Calculated properties

PBEsol on HSE06 geometries gives the model's only Hf atom bonded to seven O and one N in the amorphous HfO2 in a stack of HfO2/nitrided SiO2 on Si(001) (remark: atoms' shifts narrowly missed their lab check; one small model of the interface; the frozen core made Hf's shifts 21% too large in test molecules) an initial-state Hf 4f binding-energy shift (relative to the mean line inside the amorphous HfO2) of 0.50 eV.